Computed values

At the r2SCAN meta-GGA level, slip by 1/3[-12-10] on (10-10) in Mg (P63/mmc) shows a magnitude of the slip displacement vector of 3.180 angstrom.